Computed values

## MoTa2O8 (Cmm2), ε_biax = +2.4% in the (100) plane, all other strains zero
PBE0@PBE results
calculated Eg (direct): 3.811 eV

## Na5NpO6 (C2/m)
DFT-HSE06 results
calculated Eg (direct): 3.289 eV